- NiNbO4 (I41md): DFT (PBEsol) calculated largest E_g near the Fermi energy 0.316 eV, calculated electronic gap between occupied and empty levels 0.316 eV
- Ge2N2O (Cm), Li replacing Ge (Li_Ge), 1 of 12 replaced: HISS (remark: doubtful) calculated largest E_g near the Fermi energy 2.848 eV
- antiperovskite Sr3GeO (Pnma), (100) slab, 14.2 Å thick film: HISS+SOC calculated bandgap energy 0.34 eV
- NiSn2 (Fm-3m): PBEsol+DMFT largest paramagnetic-state d-shell local moment at long times 0.036 Bohr magnetons, largest instantaneous d-shell moment m_inst 0.954 Bohr magnetons
- TaVW4Mo2 (P-4m2), neutral W on the Mo site (W_Mo), supercell of 32 atoms: hybrid DFT (HSE06) average DOS within approximately ±0.4 eV of the Fermi level 0.361 states/eV per atom
- Ti2GeN (R-3m), neutral Ti vacancy, 28-atom cell: DFT (r2SCAN) average DOS within approximately ±0.4 eV of the Fermi level 0.560 states/eV per atom
- Ga6AlP7 (R3m): hybrid DFT (HSE06) calculated largest E_g near the Fermi energy 2.252 eV, calculated electronic gap between occupied and empty levels 2.252 eV
- FePd2Ni5 (I4/mmm), (100) slab, 9.1 Å thick film: DFT (r2SCAN) average DOS within approximately ±0.2 eV of the Fermi level 0.836 states/eV per atom, spin polarization near E_F -62.19 %, maximum site-projected spin moment 3.286 Bohr magnetons
- Cs2NaScH6 (Fm-3m), (110) slab, 9.4 Å thick film: N12-SX ionisation energy 5.46 eV
- Au5Cu (P-62m), neutral Cu vacancy, 36-atom cell, Cu-rich: MACE-MPA-0 (machine-learned potential) defect formation enthalpy ΔH_f 0.49 eV
- Ca2MgPd2 (Immm): SCAN+rVV10 (remark: doubtful: it includes the strain energy of another functional's geometry) E_form -0.71 eV atom⁻¹
- BaSr2Zn, thin (110)-oriented layer, around 8 Å in thickness, indices relative to the ordered structure's axes, outermost Ba exchanged for Ca: DFT (r2SCAN) E_vac − E_F 2.65 eV
- BiSbV2O8 (I-4): DFT (r2SCAN) directional harmonic mean hole mass ⟨1/m_h*⟩⁻¹ 1.231 mₑ
- Mg4IrPtSi2 (P-6m2), (11-20) slab, 10.5 Å thick film: DFT (r2SCAN) average nearest-neighbour interatomic distance 2.568 Å, slab thickness between the outermost nuclei 8.903 Å, minimum nearest-neighbour distance 2.291 Å
- FeCo4Ga3 (P4/mmm), neutral Ga vacancy (V_Ga) (8-fold site), supercell of 32 atoms: DFT (PBEsol) average DOS within approximately ±0.4 eV of the Fermi level 0.612 states/eV per atom, spin polarization near E_F -9.62 %, maximum site-projected spin moment 2.827 Bohr magnetons
- Sc4RuPd3 (P4/mmm), Ir replacing Ru (Ir_Ru), 1 of 4 replaced: vdW-DF2 (remark: doubtful: it includes the strain energy of another functional's geometry) substitution energy -0.82 eV
- Mg2Cu (Fddd), (010) slab, 4.5 Å thick film: DFT (r2SCAN) average DOS within approximately ±0.2 eV of the Fermi level 0.484 states/eV per atom
- Ba3HfTiMnO9 (P3m1): hybrid DFT (HSE06) maximum site-projected spin moment 2.925 Bohr magnetons
- Ca2RuIrO6 (C2/m): hybrid DFT (HSE06) (remark: doubtful) maximum site-projected spin moment 1.584 Bohr magnetons
- TaWSe3Te (Imm2), neutral Te on the Se site (Te_Se) (site 2 of 3), supercell of 24 atoms: hybrid DFT (HSE06) average DOS within approximately ±0.4 eV of the Fermi level 0.358 states/eV per atom
- CsRbNa2S2 (P4mm): DFT (PBEsol) V/N 28.3 Å^3/atom
- Fr3Cu3As2 (R-3m), neutral As vacancy (V_As), 32-atom supercell, referenced to the pure elements: r2SCAN+rVV10 (remark: doubtful: it includes the strain energy of another functional's geometry) defect formation enthalpy ΔH_f 3.07 eV
- Fe3Ni2 (Pmna), (001) slab, 11.3 Å thick film: DFT-LDA E_vac − E_F 4.46 eV
- Ti6AuAs2 (P-62m), (10-10) slab, 6.1 Å thick film: r2SCAN+D3(BJ)-ATM+SOC average DOS within approximately ±0.2 eV of the Fermi level 1.488 states/eV per atom
- Tl2S2Te (Cmc2_1), (110) slab, 17.8 Å thick film: r2SCAN+rVV10 calculated smallest direct gap 1.012 eV
- Y4Cu4O4Se3S (I4mm): DFT (r2SCAN) V/N 16.1 Å^3/atom
- ScInCrF6 (C2), (100) slab, 8.7 Å thick film: DFT (r2SCAN) ionisation energy 5.23 eV
- InAl4P2As3 (Cm), (010) slab, 4.0 Å thick film: DFT (r2SCAN) ionisation energy 5.95 eV
- MoWO6 (P-1): vdW-DF-C09 (remark: doubtful) CBM effective mass 0.68 mₑ
- Cd4Zn4S7Te (Pm), neutral Te-on-Cd antisite (site 4 of 4), 32-atom cell: GW (G0W0 from r2SCAN) calculated largest E_g near the Fermi energy 1.594 eV, calculated electronic gap between occupied and empty levels 1.594 eV
- ZrPt2Si2 (P4/nmm), neutral Zr-on-Pt antisite (5-fold site), 40-atom cell: hybrid DFT (HSE06) average DOS within approximately ±0.4 eV of the Fermi level 0.310 states/eV per atom
- NbS (P3m1), Li substituting for Nb, 1 in 18: DFT (r2SCAN) substitution energy -1.07 eV